{"formula": "SrBi2O4", "sg": "R-3m", "case": "sheet, 2 layers", "xc": "LAK", "ionization potential [eV]": 4.57}
{"formula": "L12 Pt3Ag", "case": "Y dopant on an Ag site, 1 of 8 replaced", "xc": "r²SCAN", "energy of substitution [eV]": -4.02}
{"formula": "Ca1 Ni1 Sb2", "sg": "P4/nmm", "case": "neutral Sb vacancy (4-fold site), 32 atoms per supercell", "xc": "HSE03", "DOS near EF (about ±0.4 eV) [states/eV per atom]": 0.431}
{"formula": "monoclinic yttria", "case": "Si dopant on an O site (site 3 of 5), 1 of 27 replaced", "xc": "r²SCAN+D3(BJ)-ATM", "total magnetic moment per cell [μ_B]": 2, "largest single-site spin moment (m_max) [μ_B]": 0.793}
{"formula": "Al1 Cl6 Fr2 K1", "sg": "Fm-3m", "case": "(110) facet, 11.2-Å-thick slab", "xc": "r²SCAN", "γ_surf [J/m²]": 0.24}
{"formula": "Si6 Ti1 V2", "sg": "C222", "xc": "MS-PBEl", "DOS near EF (about ±0.4 eV) [states/eV per atom]": 0.354}
{"formula": "Ir1 La8 Pt5", "sg": "I-4", "case": "neutral La vacancy (next to 3 Pt), 28 atoms per supercell", "xc": "r²SCAN", "DOS near EF (about ±0.4 eV) [states/eV per atom]": 0.736}
{"formula": "gallium antimonide (GaSb)", "case": "Te dopant on a Sb site, 1 of 16 replaced", "xc": "GGA-PBEsol", "calculated gap between the highest occupied and lowest unoccupied levels [eV]": 0.000}